formula	symmetry	case	theory	remark	result	observed
Li5CuO4	No. 2	(100) face, 9.9 Å thick	HISS	-	IP 5.97 eV	-
L21 TiCo2Al	-	(110) face, 8.1 Å thick	DFT-LDA	-	work function 4.87 eV	-
ordered CuGa0.5Al0.5O2	No. 44	mercury substitutional on copper (site 2 of 3), 1 out of 8	r²SCAN	-	net spin magnetic moment per cell 1 μB; maximum atom-resolved spin moment 0.179 μB	-
NaCl-type SrO	-	-	r²SCAN	-	unit cell dimension a 5.160 angstrom	a = 5.16 Å (rocksalt, 298 K)
ordered Mg0.2Zn0.8S0.6Te0.4	No. 160	-	PET-OMAD-S (machine-learned potential)	-	K_0 56 GPa	-
Mo2CoNi	No. 139	neutral boron in an interstitial position, 32-atom cell, μ_i = μ_i(pure element)	SevenNet-l3i5 (machine-learned potential)	-	formation enthalpy 0.22 eV	-
ordered AuBr0.5I0.5	No. 67	zinc substitutional on gold (6-fold site), 1 out of 16	rVV10	doubtful	substitution energy E_sub 0.09 eV	-
Ca3Zn2Si4	No. 12	-	PET-OMat-S (machine-learned potential)	-	V/N 21.3 Å³/atom	-
ZrTaRu	-	(110)-oriented film, ~11 Å thick	HSE	-	DOS near E_F (about ±0.2 eV) 0.614 states/eV per atom	-
Ni3Cu4	C2/m	(100) surface, 5.4 Å film	PET-OMat-S (machine-learned potential)	-	surface energy 2.07 J/m2	-
kutnohorite CaMnC2O6	-	bismuth substitutional on manganese, 1 out of 4	HSE	-	calculated widest gap in the density of states around E_F 2.775 eV; calculated E_gap (HOMO-LUMO) 0.748 eV; net spin magnetic moment per cell 16 μB; maximum atom-resolved spin moment 4.625 μB	-
TaPd2	No. 71	lead substitutional on palladium, 1 out of 18	r2SCAN+rVV10	doubtful: it includes the strain energy of another functional's geometry	substitution energy E_sub 1.60 eV	-
RuNiCu2	No. 160	(11-20) face, 7.7 Å thick	SevenNet-0 (machine-learned potential)	-	surface energy 1.79 J/m2	-
MgLaCu2	-	(10-10) film, about 8 Å thick, with Au for the outermost Cu	HSE	-	work function 3.32 eV	-
Ga3BNAs3	Cm	(010) surface, 5.5 Å film	HSE	-	calculated band-gap energy 0.78 eV	-
Ti2MnFeRh2Al2	P-4m2	neutral Al vacancy, 32-atom cell	r²SCAN	doubtful	DOS near E_F (about ±0.4 eV) 0.555 states/eV per atom; spin polarisation in the vicinity of the Fermi level 0.45 %; net spin magnetic moment per cell 5.932 μB; maximum atom-resolved spin moment 3.581 μB	-
ZrFeSb	No. 186	(11-20) face, 6.5 Å thick	r²SCAN	-	DOS near E_F (about ±0.2 eV) 0.490 states/eV per atom; spin polarisation in the vicinity of the Fermi level 5.93 %; maximum atom-resolved spin moment 2.891 μB	-
AgCuF3	No. 62	(001) face, 11.0 Å thick	GGA-PBEsol	doubtful	maximum atom-resolved spin moment 0.553 μB	-
VW	No. 74	-	GGA-PBEsol	-	V/N 14.3 Å³/atom	-
Ca3Ga2Ge4	C2/m	(010) surface, 8.2 Å film	r2SCAN+SOC	doubtful: the cells may differ in a second way, such as a distortion that only some of them made, so their differences needn't come from the stated change	work function 3.52 eV	-
Sc3Cu4Si2	No. 189	(10-10) face, 5.5 Å thick	WC	-	work function 3.07 eV	-
MnFeNi2	No. 47	-	PET-OMat-S (machine-learned potential)	not the ground state; doubtful: it relaxed to a cell whose proportions differ from the given one's by over 8%	lowest optical phonon frequency at Γ (imaginary shown as negative) 144.6 1/cm	-
Hf3MnIr2	P4/mmm	(110) surface, 4.6 Å film	HSE	-	magnetization M 0.50 μB per atom	-
Cs4CuNi3As4	No. 1	-	r²SCAN	-	density 4.842 g/cm^3; average nearest-neighbor distance ⟨d_NN⟩ 2.694 angstrom; unit cell dimension a 7.206 angstrom; unit-cell parameter b 7.910 angstrom; c 7.914 angstrom; mean separation ⟨d⟩ between copper and its 5 closest neighbors 2.407 angstrom	-
Ga2Al2B3As7	No. 119	-	PET-OMat-S (machine-learned potential)	-	K_0 84 GPa	-
Pd2AsTe	No. 187	(11-20) face, 4.0 Å thick	optB86b-vdW	doubtful	work function 4.72 eV	-
AuCuIn	-	(001)-oriented film, thickness: approx. 14 Å, indexing: ordered cell, substitution: Al for outermost In	GGA-PBEsol	-	work function 4.67 eV	-
Ti4Nb4Rh	I4/mmm	(100) surface, 9.6 Å film	r²SCAN	-	surface energy 2.03 J/m2	-
AlAs	-	neutral aluminum-on-arsenic antisite, 32-atom simulation cell, Al-rich chemical potentials	r²SCAN	-	formation enthalpy 3.08 eV	-
SrNi4P2	P42/mnm	-	vdW-DF3-opt2	-	DOS near E_F (about ±0.4 eV) 0.741 states/eV per atom	-
HfTiPdCu	No. 99	(110) face, 6.8 Å thick	HSE	-	work function 4.26 eV	-
Zn4Al	No. 166	(0001) face, 10.9 Å thick	HSEsol	-	DOS near E_F (about ±0.2 eV) 0.238 states/eV per atom	-